Calculated properties

## CuAg2Pd [I4/mmm]
DFT (PBEsol) results
V/N: 14.8 Å3/atom

## Au6Sb3Te2Se [Cm]
DFT (PBEsol) results
V/N: 22.6 Å3/atom

## Cu3Ta [P4/mmm]
DFT (PBEsol) results
ρλ perpendicular to the c-axis: 6.489 10⁻¹⁶ Ω m²
ρ_0 × λ (∥ c): 12.84 10⁻¹⁶ Ω m²

## SiGe [Imm2]
PET-OMAD-S (machine-learned potential) results
V/N: 21.2 Å3/atom

## NbTa2CN2 [Pm], shear strain of +3% between the [100] and [010] directions
DFT (PBEsol) results
lowest ω_opt(Γ) (< 0 if imaginary): 129.8 cm^-1

## AuCrTe4 [P2/m]
hybrid DFT (HSE06) results
remark: not the ground state
maximum local spin moment: 3.396 μ_B

## GaAuZr2 [I4/mmm]
DFT (r2SCAN) results
ρ_ph(300 K) in the ab plane: 30.25 μΩ-cm
phonon-limited electrical resistivity ρ_c at 300 K: 51.48 μΩ-cm
λ: 0.713
electronic mean free path at T = 300 K: 2.987 nm

## Bi2ScSbS6 [P1], +2.4% uniaxial deformation along [001]
DFT (PBEsol) results
remark: without LO-TO splitting
highest-frequency Γ mode without LO–TO splitting: 331 cm^-1

## Cs2MgBrClI2 [Immm]
DFT (PBEsol) results
computed band-gap energy: 3.31 eV

## CoLaPoO6 [P312], +3% (0001) biaxial strain
DFT (r2SCAN) results
unit-cell parameter a: 5.346 angstrom
lattice parameter c: 5.083 angstrom
density ρ: 6.637 g/cm3
mean nearest-neighbor separation: 2.000 angstrom
minimum first-shell coordination distance d_min of La: 2.464 angstrom
first-shell La bond distance (max.): 2.464 angstrom

## MgVI4 [R-3m], +2.4% uniaxial strain along [11-20]
PBE0 results
total magnetic moment per atom: 0.50 μB/atom

## Pd3Co [I4/mmm]
hybrid DFT (HSE06) results
remark: without LO-TO splitting
highest-frequency Γ mode without LO–TO splitting: 206 cm^-1

## NiCo4Sc5 [P4/mmm], +2.4% uniaxial deformation along [100]
hybrid DFT (HSE06) results
uniaxial normal stress (compression negative): 3.446 GPa

## CuAl3P2Te2 [P-4m2]
DFT (PBEsol) results
computed smallest direct gap: 0.541 eV

## WTa2Ge2Si4 [C222]
DFT (PBEsol) results
V/N: 14.5 Å3/atom

## wurtzite BN, under uniaxial strain of -4.5% in the [11-20] direction, other dimensions fixed
DFT (PBEsol) results
E(ε) − E(0): 39.30 meV/atom
uniaxial normal stress (compression negative): -49.24 GPa